Within r²SCAN, TaNb5As2P4 (Imm2) (-3% biaxial strain in the (001) plane, other dimensions held) is found to have an E_strained − E_unstrained of 48.00 meV per atom and a mean in-plane stress σ_∥ (positive = tensile) of -16.63 GPa. SnSi6C (P-42m) (+1.2% biaxial strain in the (001) plane) was studied in HSE06, where its E_strained − E_unstrained equals 2.992 meV per atom and its mean in-plane stress σ_∥ (positive = tensile) equals 2.122 GPa.